First-principles data

Compound & Symmetry & Case & Method & Remark & Calculated minimum direct band gap [eV] \\
\hline
In$_4$N$_5$Sc & I4/m & (100) slab, 3.6 Å film & HSE06 & doubtful & 0.645 \\